DFT results

Within r²SCAN, Na4Mg3ZnH12 (P-1, no. 2) is found to have a volume of 11 Å³ per atom.